| Compound | Symmetry | System | Functional | Remark | Result |
|---|---|---|---|---|---|
| ZrVZn | P4/nmm | at 2.5 GPa | hybrid DFT (HSE06) | - | electronic density of states near the Fermi level (within about 0.2 eV) 0.669 states/eV per atom |
| Ag₂Ga₂S₃Te | #156 | using the In₂Ga₂S₃Te cell parameters | rVV10 | - | electronic density of states near the Fermi level (within about 0.2 eV) 0.511 states/eV per atom |
| Ni₃Pb | #194 | - | MACE-MPA-0 (machine-learned potential) | - | VRH shear modulus G 44.09 GPa; Hill-averaged Young's modulus 117.3 GPa; C11 148.1 GPa; C12 77.38 GPa; C13 99.29 GPa; C33 223.6 GPa |
| La3SbBi2 | P-3m1 | - | MACE-MPA-0 (machine-learned potential) | without LO-TO splitting | highest Γ-point phonon frequency 136 cm⁻¹ |